DFT results

Crystal	Symmetry	Method	Average bond length from Co to its 5 closest atoms [angstrom]
Ca4Mg3CoS8	Fmm2	r²SCAN	2.395